According to HSE06, nitrogen on the oxygen site near the Al₂O₃/GaN(0001) interface (Ga-face (0001) GaN/amorphous Al₂O₃ interface 1, 1.1 Å on the a-Al₂O₃ side, bonded to 2 Al + 1 Ga) (remark: one site in one model; one charge is only metastable; the glass itself may hold the carrier; includes a wider rearrangement of the stack; its depth differs with its charge; this method missed its lab check; includes rebonding) has a mass-weighted displacement ΔQ between the charge states (+1/0) of 8.5 amu^½ Å.
According to non-spin-polarized r2SCAN+rVV10//rev-vdW-DF2 in VASP, CHCHO* → CHCO* + H* on Ir(100) (remark: the same calculation in rev-vdW-DF2 missed its lab check; these minima needn't be the lowest) has a forward barrier from the local minimum just before the transition state of 0.110 eV and a reverse barrier from the local minimum just after the transition state of 0.813 eV.
At the HSE06 level, interstitial oxygen near the interfaces of a Hf₀.₅Zr₀.₅O₂/SiO₂ bilayer dielectric on Si(001) (1.9 Å into the amorphous Hf0.5Zr0.5O2 from interface 3, the second interface of SiO2 with Hf0.5Zr0.5O2, bonded to 1 Hf + 1 O + 1 Zr at charge 0, bonded to 1 Hf + 1 Zr at charge -2, Fermi level at the VBM of Si, against O2 molecules) (remark: one site in one model; includes a wider rearrangement of the stack; the defect moves or rebonds away from this site; not converged with the cell's size; its depth differs with its charge; not checked against measurements) shows a formation energy (charge -2) of -2.48 eV.
According to binary-encounter-Bethe (BEB) theory on G0W0 levels//ωB97X-D3(BJ), gaseous ZrCp(NMe2) (name: (cyclopentadienyl)(dimethylamido)zirconium) (remark: not checked against measurements) has a total electron-impact ionization cross section at 8 eV of 1.27 Å², a total electron-impact ionization cross section at 10 eV of 2.97 Å², a total electron-impact ionization cross section at 12 eV of 4.87 Å², a total electron-impact ionization cross section at 15 eV of 8.06 Å², a total electron-impact ionization cross section at 20 eV of 13.8 Å² and a total electron-impact ionization cross section at 30 eV of 21.5 Å².